First-principles data

gaseous InCl2(OH2), name: aquadichloroindium
functional: binary-encounter-Bethe (BEB) theory on G0W0 levels//ωB97X-D3(BJ)
remark: not checked against measurements
total ionization cross section at an incident electron energy of 70 eV: 13.7 Å²
total ionization cross section at an incident electron energy of 100 eV: 13.4 Å²
total ionization cross section at an incident electron energy of 200 eV: 10.8 Å²
total ionization cross section at an incident electron energy of 500 eV: 6.45 Å²
total ionization cross section at an incident electron energy of 1000 eV: 3.96 Å²

amorphous In-Ga-Zn-O (In:Ga:Zn = 2:3:1), Ga atom (bonded to 4 O at 1.84 to 1.87 Å), sample 3, generated by quenching, no defect introduced
functional: DFT-r2SCAN
remark: such values missed their lab check; a learned potential made the glass
C_Q(⁷¹Ga): -13.3 MHz
η$_Q$: 0.70

the gas-phase reaction HfBr(OMe)3 → Hf(OMe)3 + Br
functional: a collision-limit estimate on CCSD(T)//PBE0-D3(BJ)
remark: not checked against measurements
log10 of the upper-bound first-order rate constant (s⁻¹) in the high-pressure limit at 200 °C: -32.5
log10 of the upper-bound first-order rate constant (s⁻¹) in the high-pressure limit at 300 °C: -23.7
log10 of the upper-bound first-order rate constant (s⁻¹) in the high-pressure limit at 400 °C: -17.5

amorphous organosilicate dielectric (SiCOH) averaging 0.33 methyl groups per silicon atom (simulated as Si$_{30}$C$_{10}$O$_{55}$H$_{30}$), reaction Si-O + H2S → Si-SH + H-O of one molecule with one Si-O bond, for one representative 1.6 Å Si–O bond, attacked Si coordinated by 4 O, leaving O by 2 Si, Si–O–Si angle 145°
functional: r2SCAN+rVV10
remark: barely checked against measurements; the glass is a bond-switching model; probably about 0.2 eV too low, to judge by coupled cluster on molecules
transition-state energy relative to the gas-phase molecule and pristine glass: 2.44 eV
E$_a$ (from the molecule's lowest state next to the bond): 2.77 eV

monoclinic ZrO$_2$, C substituting for O neighboring Cl substituting for O, charge 0, spin 1/2, on the O site with 4 Zr at a mean 2.21 Å and the O site with 3 Zr at a mean 2.09 Å, about C1 symmetry, nucleus: C with 4 Zr at 2.20 to 2.31 Å and 1 Cl at 2.49 Å, part of the defect and with the most spin
functional: DD-PBE0 on HSE06 geometries
remark: this charge is never the stable one
isotropic HFCC for ¹³C: 27.3 MHz
dipolar ¹³C hyperfine coupling constant T (A∥ = a$_{iso}$ + 2T): 56.0 MHz
Voronoi spin population of the atom: 0.649 electrons

reaction Ir(EtCp)(chd)* → Ir(cyclo[CH2CHCHCHCHCH])(EtCp)* + H* on Ir(111) precovered with 5.6 CO per nm², 1.61 nm² cell, chd: 1,3-cyclohexadiene
functional: RPBE//rev-vdW-DF2
remark: any barrier to entering the layer is left out
E$_a$,app (from the gas-phase reactant): 1.58 eV

transition state for the oxidative addition reaction IrCl₃ + CH₃CH₂I → Ir(C₂H₅)Cl₃I in the gas phase, on the singlet potential energy surface
functional: ωB97X-D3(BJ)
abs(ν$_{imag}$): 72 cm⁻¹
r_Ir–H (extra reactant–reactant bond): 1.87 Å
Mayer bond order of the additional Ir–H bond between the two reactants: 0.23
r_Cl–I (extra reactant–reactant bond): 4.92 Å
Mayer bond order of the additional Cl–I bond between the two reactants: 0.14
net charge of the first reactant fragment from Hirshfeld population analysis: -0.18 e

pristine β-Si$_3$N$_4$(0001), N atom (in C5H16NSi2; bonded to H and 2 Si, and to Si of the surface; donating an H bond to N) of reacted SiMe3(NHSiMe3) (split into C5H16NSi2 (on N and Si) and CH3 (on Si)), θ = 0.67 nm⁻²
functional: r2SCAN+rVV10
remark: the surface is metastable, as it has a lower form; other products may be lower
r(N-H): 1.08 Å
smallest bonded N–Si distance: 1.80 Å
longest N-Si bond distance: 1.87 Å
N(adsorbate)-Si(surface) bond distance: 1.86 Å
donated H-bond length (H···N): 1.71 Å
vertical offset Δz from the highest non-H atom of the pre-adsorption surface: 1.1 Å

GaN(10-10), with one NH2 on each top Ga and one H on each top N, C atom (in C2H3O2, which has no bond to the surface; bonded to 2 O and C) of reacted acetic acid (split into C2H3O2 (with no bond to the surface) and H (on N)), coverage 1.01 per nm²
functional: r2SCAN+rVV10
remark: other products may be lower
smallest bonded C–O distance: 1.25 Å
longest C-O bond distance: 1.27 Å
d(C–C): 1.52 Å
vertical offset Δz from the highest non-H atom of the pre-adsorption surface: 1.4 Å

amorphous In-Ga-Zn-O (In:Ga:Zn = 1:3:6), O atom (neighbours Ga at 1.80 Å (which has 4 O), Zn at 1.90 Å (4 O), Zn at 1.97 Å (5 O); 3.32 Å from the defect) at an O vacancy holding one H (charge +1; as H on metal; the missing O was bonded to 1 Ga and 3 Zn; nearest metals Zn at 1.6 Å, Ga at 2.3 Å, Zn at 2.5 Å, Ga at 3.0 Å and Zn at 3.2 Å)
functional: HSE06 ΔSCF on r2SCAN geometries
remark: not checked against measurements; a learned potential made the glass; without the cell's charged background, about 0.2 eV higher per unit of positive charge
O 1s XPS binding energy shift vs. the mean over O atoms in the defect-free film: -0.08 eV

H$_3$PO$_4$-assisted hydrolysis of the Si–O bond in SiF$_3$-OZr(OH)$_3$ (zirconium silicate cluster model) in aqueous solution, 3 additional explicit water molecules, 1 M etchant, associative mechanism
functional: LC-ωPBE-D3(BJ)/SMD//B3LYP-D4
remark: this method missed its lab check; includes the metal's uptake of water; the metal may hold too few waters; forms with a further bridge, which can be much lower, were left out
G$_{rel}$ of the reactant complex (RC) at 25 °C, with the infinitely separated reactants set to zero: -44.8 kJ mol⁻¹
G(TS1) − ΣG(isolated reactants) at 25 °C (Si–O bond formation and 2 H transfers): -22.3 kJ mol⁻¹
relative Gibbs energy of intermediate 1 (adduct, 25 °C, separated reactants = 0): -49.2 kJ mol⁻¹
Gibbs energy ΔG of transition state 2 (transfer of hydrogen) relative to the infinitely separated reactants at 25 °C: -33.1 kJ mol⁻¹
Gibbs free energy of the second intermediate (adduct) relative to the separated reactants at 25 °C: -37.0 kJ mol⁻¹
ΔG(separated reactants → Si-O cleavage TS3) at 25 °C: -5.1 kJ mol⁻¹

OSG (SiCOH) with a Si-CH$_2$-Si to Si-O-Si ratio of 1:3 (Si$_{32}$C$_{16}$O$_{48}$H$_{32}$ cell), reaction Si-O + CH3OH → Si-OCH3 + H-O of one molecule with one Si-O bond, one bond selected for low E$_{TS}$, r = 1.63 Å, CN(attacked Si) = 4 O, CN(leaving O) = 2 Si, θ(Si–O–Si) = 134°
functional: r2SCAN+rVV10
remark: this method missed its lab check on reaction energies; the glass is a bond-switching model
energy of the product minus that of the free molecule plus the empty glass: -0.12 eV